{"compound": "AlAgCl3Br", "space_group": "#1", "system": "constrained to the AgGaCl3Br lattice", "method": "r2SCAN+D3(BJ)-ATM", "average electronic part of the relative permittivity": 2.719, "n_avg (long-wavelength limit, mean over directions)": 1.649}
{"compound": "LiKO", "space_group": "#64", "system": "shear strain of +2.25% between the [100] and [010] directions", "method": "DFT (PBEsol)", "average electronic part of the relative permittivity": 3.087, "n_avg (long-wavelength limit, mean over directions)": 1.757}
{"compound": "Mg2CdTe3", "space_group": "#44", "method": "DFT (PBEsol)", "average electronic part of the relative permittivity": 6.437, "n_avg (long-wavelength limit, mean over directions)": 2.537}
{"compound": "Al4NP2As", "space_group": "#25", "method": "DFT (PBEsol)", "remark": "doubtful", "average electronic part of the relative permittivity": 9.048, "n_avg (long-wavelength limit, mean over directions)": 3.008}
{"compound": "Ga4Se7S", "space_group": "#1", "method": "DFT (PBEsol)", "remark": "doubtful", "average electronic part of the relative permittivity": 10.56, "n_avg (long-wavelength limit, mean over directions)": 3.250}
{"compound": "LiNa5O6", "space_group": "#155", "method": "r2SCAN meta-GGA", "average electronic part of the relative permittivity": 2.470, "n_avg (long-wavelength limit, mean over directions)": 1.572, "birefringence (ne − no)": 0.190}
{"compound": "Al4Se3S3", "space_group": "#1", "method": "DFT (PBEsol)", "average electronic part of the relative permittivity": 5.752, "n_avg (long-wavelength limit, mean over directions)": 2.398}
{"compound": "Cd4BeMgSe2Te4", "space_group": "#5", "method": "DFT (PBEsol)", "remark": "doubtful", "average electronic part of the relative permittivity": 7.898, "n_avg (long-wavelength limit, mean over directions)": 2.810}
{"compound": "Ag2BaCl8", "space_group": "#97", "method": "r2SCAN meta-GGA", "remark": "doubtful", "average electronic part of the relative permittivity": 4.228, "n_avg (long-wavelength limit, mean over directions)": 2.056}
{"compound": "Sc2Mg2N2SO", "space_group": "#139", "method": "r2SCAN+D3(BJ)-ATM", "remark": "doubtful", "average electronic part of the relative permittivity": 6.976, "n_avg (long-wavelength limit, mean over directions)": 2.641}
{"compound": "GaAlIn2S4", "space_group": "#1", "method": "DFT (PBEsol)", "remark": "doubtful", "average electronic part of the relative permittivity": 9.798, "n_avg (long-wavelength limit, mean over directions)": 3.130}
{"compound": "Cd4MgS2Se3", "space_group": "#160", "system": "ε = -4.5% along [0001], all other strain components zero", "method": "DFT (PBEsol)", "remark": "doubtful", "average electronic part of the relative permittivity": 6.671, "n_avg (long-wavelength limit, mean over directions)": 2.583}
{"compound": "LiAsSe2", "space_group": "#160", "method": "DFT (PBEsol)", "remark": "doubtful", "average electronic part of the relative permittivity": 16.25, "n_avg (long-wavelength limit, mean over directions)": 4.031}
{"compound": "Bi3SbIn4O12", "space_group": "#6", "method": "r2SCAN+D4", "average electronic part of the relative permittivity": 5.613, "n_avg (long-wavelength limit, mean over directions)": 2.369}
{"compound": "SnThK2Se3S", "space_group": "#6", "method": "r2SCAN+D3(BJ)-ATM", "average electronic part of the relative permittivity": 5.928, "n_avg (long-wavelength limit, mean over directions)": 2.435}
{"compound": "Sr4As2ClBr", "space_group": "P2/m", "system": "+1% biaxial strain in the (100) plane", "method": "EV93", "average electronic part of the relative permittivity": 5.098, "n_avg (long-wavelength limit, mean over directions)": 2.258}
{"compound": "SiGeO4", "space_group": "#30", "method": "AM05", "average electronic part of the relative permittivity": 3.875, "n_avg (long-wavelength limit, mean over directions)": 1.968}
{"compound": "CaS2", "space_group": "I4/mcm", "method": "AK13", "average electronic part of the relative permittivity": 4.837, "n_avg (long-wavelength limit, mean over directions)": 2.199}
{"compound": "KSe", "space_group": "P63/mmc", "method": "r2SCAN+D3(BJ)", "remark": "doubtful", "average electronic part of the relative permittivity": 3.791, "n_avg (long-wavelength limit, mean over directions)": 1.947}
{"compound": "AgCdICl2", "space_group": "Cm", "method": "r2SCAN meta-GGA", "average electronic part of the relative permittivity": 3.796, "n_avg (long-wavelength limit, mean over directions)": 1.948}
{"compound": "Sc3K3Se2STe3", "space_group": "#8", "system": "[100] axis strained uniaxially by +0.8%", "method": "DFT (PBEsol)", "remark": "doubtful", "average electronic part of the relative permittivity": 7.951, "n_avg (long-wavelength limit, mean over directions)": 2.820}
{"compound": "HfRb2IBr5", "space_group": "#107", "system": "shear strain of +1.5% between the [110] and [001] directions", "method": "r2SCAN meta-GGA", "average electronic part of the relative permittivity": 3.249, "n_avg (long-wavelength limit, mean over directions)": 1.802}
{"compound": "PtSnHf2S8", "space_group": "#12", "method": "DFT (PBEsol)", "remark": "doubtful", "average electronic part of the relative permittivity": 10.04, "n_avg (long-wavelength limit, mean over directions)": 3.169}
{"compound": "CsBrF2", "space_group": "Pnnm", "system": "at 2 GPa", "method": "r2SCAN meta-GGA", "average electronic part of the relative permittivity": 2.531, "n_avg (long-wavelength limit, mean over directions)": 1.591}